rhombohedral Ca4Co3Ir3Pb2 (R-3m); r²SCAN; length of lattice vector a: 5.491 angstrom; cell length c: 27.09 angstrom; theoretical density: 9.356 g/cm³; ⟨d_NN⟩: 2.859 angstrom; distance from calcium to the closest atom in its first coordination shell: 3.035 angstrom; longest Ca bond length in the first coordination shell: 3.511 angstrom
tetragonal Ba2NiPtRu2Ge4 (P-4m2); r²SCAN; length of lattice vector a: 4.131 angstrom; cell length c: 12.48 angstrom; theoretical density: 7.960 g/cm³; ⟨d_NN⟩: 2.629 angstrom; distance from platinum to the closest atom in its first coordination shell: 2.453 angstrom; longest Pt bond length in the first coordination shell: 2.453 angstrom
TaRh5 (Cmmm); r²SCAN; length of lattice vector a: 3.849 angstrom; b-axis lattice constant: 11.50 angstrom; cell length c: 3.862 angstrom; theoretical density: 13.51 g/cm³; ⟨d_NN⟩: 2.688 angstrom; distance from rhodium to the closest atom in its first coordination shell: 2.683 angstrom
W3ZrS7Te (P3m1), at 1 GPa; r2SCAN+D3(BJ); length of lattice vector a: 3.292 angstrom; cell length c: 24.76 angstrom; theoretical density: 7.110 g/cm³; ⟨d_NN⟩: 2.470 angstrom; distance from zirconium to the closest atom in its first coordination shell: 2.506 angstrom; longest Zr bond length in the first coordination shell: 2.510 angstrom